Simulation summary

We ran HSE06 ΔSCF on r2SCAN+rVV10 geometries on an O atom (in Cl2HHfO2; bonded to H, O and Hf) of the adsorbed product of the step O-HfCl3* + H2O2 → O-HfCl2(OOH)* + HCl (earlier: HfCl4 binds at O-H and loses Cl as HCl) on α-cristobalite SiO₂(101) surface with 4.9 single silanol groups per nm² (adsorption density 0.61 nm⁻²) (remark: its lab check passed, but had no case like this; the product may have lower forms; less sure, as electrons probably drifted into a level that the hole pulls down) and found that its O 1s BE (vs. E_vac of the adsorbate-free surface, one-point calibration to experiment) is 540.95 eV and its oxygen 1s core-electron binding energy shift (ΔCEBE) from the same level in the substrate is 3.00 eV.

We ran GGA-PBEsol on the {100}-microfaceted close-packed step (A step) on the (111) surface of Al (space group #225) (no reconstruction, monolayer-high, from the (335) vicinal surface with 9.0 Å wide terraces) (remark: the same calculation in r2SCAN+rVV10 missed its lab check; not converged with the slab's thickness or the k-mesh) and found that its energy to form one repeat length of step edge is 266 meV and its step line energy is 93.6 meV/Å.

We ran r2SCAN+rVV10 on the reaction Si-C + HF → Si-F + H-C of one molecule with one Si-C bond in a-SiOC (9 at.% C, H-free, Si₄₂C₁₀O₆₄ supercell) (at one 2.05 Å bond picked for a low transition state, with the attacked Si bonded to 2 O and 2 C, and the leaving C to 4 Si at angles of 100°, 101° and 113° to the bond, at the transition state) (remark: the glass is a bond-switching model) and found that its imaginary wavenumber ν̃‡ with the spectator glass atoms fixed is 362 cm^-1, its interatomic distance from the attacked Si center to the leaving-group C is 2.55 Å, its Si–F_mol distance at the attacked Si is 2.02 Å, its interatomic distance between the reacting molecule's F and the migrating H is 1.00 Å and its C···H distance (leaving atom to transferred atom) is 1.79 Å.

When the surface reaction [Al(CH₃CH(CH₂)CH₃)Cl]_ad → [Al(CH₃CH(CH₂)CH₃)]_ad + Cl_ad on γ-TiAl(110) terminated by Al is calculated with r2SCAN+rVV10//rev-vdW-DF2 (remark: this method puts whole depositions too far uphill; the slab's lower magnetic state isn't used), the reaction energy with each species adsorbed separately is 0.16 eV.